Simulation summary

Formula; Symmetry; Case; Method; Remark; Result; measured
Sm3RuGa3; Cmcm; -; r2SCAN+rVV10; -; "average surface energy of the equilibrium crystal shape 1.31 J/m2; surface area fraction of the dominant form on the equilibrium crystal shape 22 %; flatness of the crystal's equilibrium form 1.032; elongation of the equilibrium morphology 1.03; sphericity (Wulff construction) 0.96; energy of formation for a particle 5 nanometres in size -0.376 eV atom⁻¹"; -
stillwellite-type barium borophosphate; -; -; an estimate of Ce³⁺'s light (r2SCAN+U ΔSCF and a learned potential's force constants); -; "estimated Stokes shift for trivalent cerium 0.44 eV; estimated FWHM of each of the two Ce³⁺ emission bands at room temperature 267 meV"; -
HoTaN2; Pnma; -; DFT (r2SCAN); -; K0 238 GPa; -
Y7WSi8O28; P1; -; DFT (r2SCAN); -; "G-modulus 64 GPa; Young's modulus E 169 GPa"; -
(001) NbSi15B8P8 surface; C2; -; DFT (r2SCAN); may be polar; surface formation energy 1.63 J/m2; -
Ca(SH)I; P6_3mc; -; r2SCAN+rVV10; -; magnetization M 0.00 μB per atom; -
(11-20) LiTl3Mo2O8 surface; P6_3mc; -; DFT (r2SCAN); -; surface formation energy 0.28 J/m2; -
Si2TeS; Pmc2_1; -; r2SCAN+D4; -; magnetization M 0.00 μB per atom; -
(101) Ag7CuMg16Ga8Te32 surface; I-42m; -; DFT (r2SCAN); -; surface formation energy 0.40 J/m2; -
HfNbN2; P4/mmm; -; r2SCAN+rVV10; -; K0 306 GPa; -
La4As2O; I4/mmm; -; r2SCAN+rVV10; -; "mass per unit volume 6.58 g/cm3; formation energy with respect to competing phases 164 meV atom⁻¹; energy of cohesion 5.48 eV atom⁻¹; total DOS at the Fermi energy 0.80 per eV per atom"; -
hexagonal InGaO3; P6_3/mmc; -; G0W0 from r2SCAN; -; quasi-particle gap from single-shot GW 3.72 eV; InGaO3 (β-Ga2O3 type, C2/m): band gap = 3.3 eV (approximate)
tetratin triphosphide (Sn4P3); R-3m; (0001) surface; r2SCAN+rVV10; -; surface formation energy 0.50 J/m2; -
ZnGaON; Pca2_1; -; DFT (r2SCAN); -; "mass per unit volume 5.91 g/cm3; formation energy with respect to competing phases 10 meV atom⁻¹; energy of cohesion 4.13 eV atom⁻¹"; -
(010) Ba2BiInS5 surface; Cmc2_1; -; DFT (r2SCAN); -; IP 5.79 eV; -
(11-2) Y5Ru2O12 surface; C2/m; -; DFT (r2SCAN); -; ΔE_H* (anion site) -0.94 eV; -